Computed values

Within DFT-r2SCAN, Y7Cr8O24 [Cm] is found to have a largest atomic moment of 2.31 μB, a magnetisation of 0.00 T and a lead of parallel spins over the best other order of -12 meV per magnetic atom.

Cs2CeCuF6 (cesium cerium copper fluoride) [Fm-3m] was studied in r²SCAN+U (remark: the magnetic order is undecided), where its largest atomic moment equals 0.94 μB, its magnetisation equals 0.06 T and its lead of parallel spins over the best other order equals 0.0 meV per magnetic atom.

Bi5Nb2O12 [C2/m] was studied in DFT-r2SCAN, where its largest atomic moment equals 0.20 μB, its magnetisation equals 0.00 T and its lead of parallel spins over the best other order equals -13 meV per magnetic atom.

LiGdZn2N16H32Cl8 [P2/m] was studied in r²SCAN+rVV10 (remark: the magnetic order is undecided), where its largest atomic moment equals 6.90 μB, its magnetisation equals 0.14 T and its lead of parallel spins over the best other order equals 0.0 meV per magnetic atom.

Sc2MgC (scandium magnesium carbide) [P3m1] was studied in DFT-r2SCAN (remark: the magnetic order is undecided), where its largest atomic moment equals 0.22 μB, its magnetisation equals 0.02 T, its size of the spin polarisation at Fermi level equals 7 % and its lead of parallel spins over the best other order equals 0.0 meV per magnetic atom.

Within DFT-r2SCAN, Sr2AlCrO5 (strontium aluminum chromium oxide) [Ima2] is found to have a largest atomic moment of 2.37 μB, a magnetisation of 0.00 T and a lead of parallel spins over the best other order of -89 meV per magnetic atom.

Li5Nb8O16 (lithium niobium oxide) [P-3m1] was studied in DFT-r2SCAN (remark: the magnetic order is undecided), where its largest atomic moment equals 0.09 μB, its magnetisation equals 0.04 T and its size of the spin polarisation at Fermi level equals 22 %.

Within r²SCAN+U, Ni7Sc2O10 [P-1] is found to have a largest atomic moment of 1.68 μB, a magnetisation of 0.00 T and a lead of parallel spins over the best other order of -70 meV per magnetic atom.

Within DFT-r2SCAN, the W-Zn-Ga compound WZn2Ga [P4/mmm] (remark: the magnetic order is undecided) is found to have a largest atomic moment of 0.15 μB, a magnetisation of 0.00 T, a size of the spin polarisation at Fermi level of 0.00 % and a lead of parallel spins over the best other order of -1.7 meV per magnetic atom.

α-VO(SO4) [P4/n] was studied in r²SCAN+U+rVV10, where its largest atomic moment equals 0.73 μB, its magnetisation equals 0.16 T and its lead of parallel spins over the best other order equals 1 meV per magnetic atom.

Within DFT-r2SCAN, Mn2FeO5 [Cmcm] is found to have a largest atomic moment of 3.72 μB, a magnetisation of 0.27 T, a size of the spin polarisation at Fermi level of 100 % and a lead of parallel spins over the best other order of -87 meV per magnetic atom.

V3S4 (trivanadium tetrasulfide) [C2/m] was studied in DFT-r2SCAN, where its largest atomic moment equals 1.84 μB, its magnetisation equals 0.00 T and its lead of parallel spins over the best other order equals -107 meV per magnetic atom.

LiHg22Cd8CmS32 [P-42m] was studied in r²SCAN+rVV10 (remark: the magnetic order is undecided), where its largest atomic moment equals 6.65 μB, its magnetisation equals 0.05 T and its lead of parallel spins over the best other order equals 0.0 meV per magnetic atom.

Within r²SCAN+rVV10, Ba2CeN2 (barium cerium nitride) [C2/m] is found to have a largest atomic moment of 0.57 μB and a lead of parallel spins over the best other order of -19 meV per magnetic atom.

Within DFT-r2SCAN, Lu15W8MoO48 (lutetium tungsten molybdenum oxide) [P1] is found to have a largest atomic moment of 1.52 μB, a magnetisation of 0.00 T and a lead of parallel spins over the best other order of -3 meV per magnetic atom.

SrRhAsF [P4/nmm] was studied in DFT-r2SCAN (remark: the magnetic order is undecided), where its largest atomic moment equals 0.29 μB, its magnetisation equals 0.06 T, its size of the spin polarisation at Fermi level equals 34 % and its lead of parallel spins over the best other order equals 0.0 meV per magnetic atom.